First-principles data

r2SCAN+rVV10 gives tetragonal La-Zn-In compound LaZn3In [I4mm] a shear modulus of elasticity of 36 GPa and a tensile modulus of 93 GPa.
r2SCAN gives triclinic gadolinium bismuth molybdenum oxide Gd3BiMo6O24 [P1] a shear modulus of elasticity of 30 GPa and a tensile modulus of 78 GPa.
r2SCAN+rVV10 predicts that monoclinic CdGa2Se2S2 [C2] has a shear modulus of elasticity of 23 GPa and a tensile modulus of 58 GPa.
LDA predicts that tetragonal Pt-Cu-Sn compound Pt2CuSn [I4/mmm] has a shear modulus of elasticity of 61 GPa and a tensile modulus of 168 GPa.
r2SCAN gives Nb2B [I4/mcm] a shear modulus of elasticity of 155 GPa and a tensile modulus of 379 GPa.
r2SCAN predicts that hexagonal Re-Mn-Ir compound ReMnIr6 [P-6m2] has a shear modulus of elasticity of 180 GPa and a tensile modulus of 458 GPa.
r2SCAN gives hexagonal Hf-Sn compound Hf2Sn [P6_3/mmc] a shear modulus of elasticity of 60 GPa and a tensile modulus of 155 GPa.
r2SCAN+rVV10 predicts that KBiP2S6 [P21] has a shear modulus of elasticity of 13 GPa and a tensile modulus of 32 GPa.